Q: What does PBEsol give for the (101) TiZn surface [P4/mmm] (9.0 Å thick layer)?
A: The surface energy is 1.98 J/m2.

Task: estimate the PET-OMat-S (machine-learned potential) result for the (110) surface of CoPdNi2 [P4/mmm] (5.4 Å film).
Answer: surface energy 2.04 J/m2

Task: estimate the HSE06 result for the (11-20) Ge3NiPt2Ti3 surface [P3m1] (6.2 Å thick layer) (remark: doubtful: it includes the strain energy of another functional's geometry).
Answer: surface energy 2.24 J/m2

Task: estimate the PET-MAD-S 1.6 (machine-learned potential) result for the (100) BBaF5 surface [Pmn21] (5.0 Å thick layer).
Answer: surface energy 0.32 J/m2